DFT results

amorphous InGaZnO4 quenched at 3 K/ps, Zn atom (neighbours O at 1.86, 1.91 and 2.00 Å; nearest metal Ga at 2.82 Å; 1.96 Å from the defect) at an O vacancy (charge +1; the missing O was bonded to 2 In, 1 Ga and 1 Zn; nearest metals Ga at 1.5 Å, Zn at 2.0 Å, In at 2.1 Å, In at 2.6 Å and Zn at 3.3 Å) by HSE06 on r²SCAN geometries (remark: a learned potential made the glass; this form is never the stable one in HSE06) => spin-up minus spin-down s-electron count in the atomic PAW sphere 0.024 electrons, spin-up minus spin-down p occupancy of the atom's PAW sphere 0.042 electrons, spin-up minus spin-down d occupation in the atom's PAW sphere 0.012 electrons